Calculated properties

| formula | system | functional | remark | result |
|---|---|---|---|---|
| amorphous HfO₂ film surface with an areal OH density of 6.7/nm² | reaction OH* + MeSH → SMe* + H2O (MeSH = methanethiol), lateral cell area 1.19 nm², under 10 Pa of gas | transition-state theory on HSE06-D3(BJ)//r2SCAN+rVV10 | not checked against measurements; one patch of a glass that a learned potential made; the product isn't quite the equation's; with estimated vibrations | activation energy from the local Arrhenius slope for gaseous product desorption at 250 °C 0.46 eV; log10[k_des(product) (s⁻¹)] at 250 °C 12.5 |
| amorphous Si₃N₄ with surface densities of 4.3 NH₂ and 4.3 NH per nm² | reaction [C2H3O2]* + Mo(cht)(CO)3 → [C2H3O2]Mo(cht)(CO)2* + CO (Mo(cht)(CO)3 = tricarbonyl(cycloheptatriene)molybdenum) at a full inhibitor layer of acetic acid (bound by AcOH + NH2* → C2H3O2* + NH3; 4.3 per nm²), less one molecule per cell,, lateral cell area 1.16 nm², under 10 Pa of gas | transition-state theory on HSE06-D3(BJ)//r2SCAN+rVV10 | not checked against measurements; its edge-sharing tetrahedra may be unusually reactive; one patch of a glass that a learned potential made; the separated products may be too high; the slab has a lower form; with estimated vibrations | activation energy from the local Arrhenius slope for gaseous product desorption at 250 °C 0.74 eV; log10[k_des(product) (s⁻¹)] at 250 °C 6.6 |
| amorphous Al₂O₃ film surface with an areal OH density of 7.2/nm² | reaction OH* + iPrOH → OiPr* + H2O (iPrOH = isopropanol), lateral cell area 1.11 nm², under 10 Pa of gas | transition-state theory on ωB97M-V//r2SCAN+rVV10 | not checked against measurements; one patch of a glass that a learned potential made; the slab has a lower form | activation energy from the local Arrhenius slope for gaseous product desorption at 250 °C 0.44 eV; log10[k_des(product) (s⁻¹)] at 250 °C 11.8 |
| amorphous SiO₂ film surface with an areal OH density of 4.1/nm² | reaction OH* + CF3COOH → O2CCF3* + H2O, lateral cell area 1.45 nm², under 10 Pa of gas | transition-state theory on optB88-vdW//r2SCAN+rVV10 | not checked against measurements; one patch of a glass that a learned potential made; the slab has a lower form | activation energy from the local Arrhenius slope for gaseous product desorption at 250 °C 0.55 eV; log10[k_des(product) (s⁻¹)] at 250 °C 10.4 |
| hydroxylated m-ZrO₂(1̄11) with 4.5 bridging OH/nm² | reaction O-H* + Hf(MeCp)2Me(OMe) → O-Hf(MeCp)2Me* + MeOH (Hf(MeCp)2Me(OMe) = methoxo(methyl)bis(methylcyclopentadienyl)hafnium), lateral cell area 1.33 nm², under 10 Pa of gas | transition-state theory on r2SCAN+rVV10 | not checked against measurements | activation energy from the local Arrhenius slope for gaseous product desorption at 250 °C 0.73 eV; log10 of the pre-exponential of the product desorption step in s⁻¹ at 250 °C 17.1; log10[k_des(product) (s⁻¹)] at 250 °C 10.1 |